HSE06 hybrid DFT gives C on O's site next to a vacancy of O in monoclinic HfO2 (P21/c) (charge -1, spin 1/2, on the O site with 4 Hf at a mean 2.20 Å and the O site with 3 Hf at a mean 2.08 Å, about C1 symmetry, nucleus: Hf with 6 O at 2.03 to 2.24 Å, with the most spin) (remark: hardly checked against measurements for such a metal; the orbital term is left out, and may be large; the isotropic part lacks core polarization) a Hf-177 isotropic HFCC of 222 MHz and an axial part (A∥ − A_iso)/2 of the ¹⁷⁷Hf hyperfine tensor of 14.5 MHz. HSE06 hybrid DFT gives a substitutional La impurity at the Hf site in HfZrO₄ (Pc, #7) (polar orthorhombic phase, Hf and Zr in alternate (001) planes, charge 0, spin 1/2, about C1 symmetry, nucleus: Hf with 7 O at 2.09 to 2.20 Å, 2.13 Å from the atom with the most spin) (remark: a lower, rearranged state exists; the defect's images may have set the spin's place; the isotropic part lacks core polarization) a Hf-177 isotropic HFCC of -15.9 MHz and an axial part (A∥ − A_iso)/2 of the ¹⁷⁷Hf hyperfine tensor of -0.51 MHz.